DFT results

We ran scalar-relativistic r²SCAN on an isolated pair of neutral Na and Mn atoms (lowest electronic state found) and found that its energy of the next electron configuration found above the lowest (0.15 Å apart) is 0.54 eV, its energy of the next electron configuration found above the lowest (0.25 Å apart) is 0.94 eV, its energy of the next electron configuration found above the lowest (0.3 Å apart) is 0.07 eV, its energy of the next electron configuration found above the lowest (0.6 Å apart) is 0.78 eV, its energy of the next electron configuration found above the lowest (0.7 Å apart) is 0.74 eV and its energy of the next electron configuration found above the lowest (1 Å apart) is 0.26 eV.